{"formula": "Hf2WIn", "sg": "P4/mmm", "xc": "PET-OMat-S (machine-learned potential)", "incompressibility [GPa]": 121}
{"formula": "orthorhombic GaAl3SbAs3", "sg": "Pmm2, #25", "xc": "DFT-HSE06", "incompressibility [GPa]": 69}
{"formula": "B19 VPt", "xc": "PET-OMAD-S (machine-learned potential)", "incompressibility [GPa]": 248}
{"formula": "trigonal SrAg2Se2", "sg": "P-3m1, #164", "xc": "DFT-PBEsol", "incompressibility [GPa]": 57}
{"formula": "trigonal Sr3SeTe2", "sg": "P-3m1, #164", "xc": "DFT-PBEsol", "incompressibility [GPa]": 38}
{"formula": "cubic Re2CoGa", "sg": "F-43m, #216", "xc": "DFT-PBEsol", "incompressibility [GPa]": 277}
{"formula": "orthorhombic W2Co3Al", "sg": "Cmmm, #65", "xc": "DFT-PBEsol", "incompressibility [GPa]": 267}
{"formula": "BeGaB", "sg": "F-43m", "xc": "vdW-DF2", "incompressibility [GPa]": 122}
{"formula": "orthorhombic CoCu5", "sg": "Cmmm, #65", "xc": "DFT-PBEsol", "incompressibility [GPa]": 174}
{"formula": "orthorhombic CoPt2Cu", "sg": "Pmmm, #47", "xc": "EAM (force field)", "incompressibility [GPa]": 215}
{"formula": "Hf4SeS", "sg": "P-6m2", "xc": "DFT-PBEsol", "incompressibility [GPa]": 135}
{"formula": "monoclinic KSeO2Cl", "sg": "P21/m, #11", "xc": "DFT-HSE06", "incompressibility [GPa]": 7}
{"formula": "tetragonal BeMgZn2Te4", "sg": "P-42m, #111", "xc": "DFT-HSE06", "incompressibility [GPa]": 49}
{"formula": "hexagonal Ta4Ti3", "sg": "P6/mmm, #191", "xc": "SevenNet-l3i5 (machine-learned potential)", "incompressibility [GPa]": 170}
{"formula": "AgAlTe2", "sg": "P3m1", "xc": "DFT-PBEsol", "incompressibility [GPa]": 58}
{"formula": "tetragonal Ba4Hg", "sg": "I4/m, #87", "xc": "DFT-HSE06", "incompressibility [GPa]": 11}